Calculated properties

Task: estimate the DFT-PBE result for the (110) face of NiFe in #123 (t$_{film}$ = 5.1 Å).
Answer: density of states within about 0.2 eV of the Fermi level 1.208 states/eV per atom, spin polarisation near the Fermi level -67.76 % and largest spin moment on one atom 3.031 μB

Task: estimate the DFT-PBEsol result for the (110) surface of ScTaRu2 in Fm-3m (11.1 Å film).
Answer: mean distance to the nearest neighbour 2.636 Å, distance between the film's outermost nuclei 9.408 Å and shortest distance between two atoms 2.567 Å